Simulation summary

* orthorhombic PbBiCu$_{4}$FeS$_{6}$ [No. 26]: r²SCAN band gap pressure coefficient 4.5 meV/GPa, computed band-gap deformation potential dE_g/d ln V -0.30 eV, computed V(∂E$_{g}$^dir/∂V) 0.13 eV, log-log slope of magnetic moment versus volume 0.29, bulk modulus of elasticity 67.4 GPa
* In3CrF6 [R-3]: r2SCAN+U band gap pressure coefficient -163 meV/GPa, computed band-gap deformation potential dE_g/d ln V 4.09 eV, computed V(∂E$_{g}$^dir/∂V) 4.09 eV, log-log slope of magnetic moment versus volume 0.00, bulk modulus of elasticity 25.0 GPa